Simulation summary

According to r2SCAN+rVV10, KTlTe (Pnma, no. 62) has a mean Bader basin volume V_Bader of K of 23.5 Å³, a mean Bader basin volume V_Bader of Tl of 36.1 Å³ and a mean Bader basin volume V_Bader of Te of 51.0 Å³.